DFT results

We ran DFT-r2SCAN on Ar migration by the interstitial mechanism in Ni2Al3 in P-3m1 (at the highest saddle for diffusion in three dimensions, Ar next to 4 Al and 3 Ni, host Ni/Al displaced off the lattice sites) and found that its nearest Ar–Al separation is 2.41 Å, its nearest Ar–Ni separation is 2.44 Å, its off-center displacement of Ar from the vacancy at the nearest ideal Al site is 1.01 Å and its off-centre distance of Ar from the nearest Ni vacancy site is 1.8 Å.